Ti2Hf3S5Se5 (Cm), -3% isotropic strain within the (010) plane by HSE06+D3(BJ) -> calculated band gap E_g 0.48 eV